{"compound": "Ge₆S₂Se₃Te", "space_group": "P2/m", "method": "DFT (r2SCAN)", "mean distance d_avg of the 6 nearest atoms from the Ge site [Å]": 2.805}
{"compound": "YAgGe2S4", "space_group": "P2/m", "method": "DFT (r2SCAN)", "mean distance d_avg of the 6 nearest atoms from the Ge site [Å]": 2.725}
{"compound": "In₂GeI₄", "space_group": "C2/m", "method": "DFT (PBEsol)", "mean distance d_avg of the 6 nearest atoms from the Ge site [Å]": 2.980}
{"compound": "Ge₃S₂BrCl", "space_group": "Cm", "method": "DFT (PBEsol)", "mean distance d_avg of the 6 nearest atoms from the Ge site [Å]": 2.738}